Q: What does HISS give for Zr_Hf in m-hafnium oxide (spin-polarized, total moment 0 μB at charge state 0 and 1 μB at charge state -1) (remark: the host also self-traps holes; such values missed their lab check)?
A: The vertical emission energy if radiative (hole capture at charge -1) is 5.33 eV.